Simulation summary

r2SCAN+rVV10 run on SrCuSbSe3 (P21/m, monoclinic) finished: phonon cutoff frequency = 204 cm-1, highest Γ-point LO phonon wavenumber = 203 cm-1, arithmetic mean of the phonon frequencies = 113 cm-1, equivalent Debye temperature for the first phonon frequency moment = 216 K, width of the widest forbidden frequency range between phonon bands = 0 cm-1, zero-point energy = 21.0 meV atom⁻¹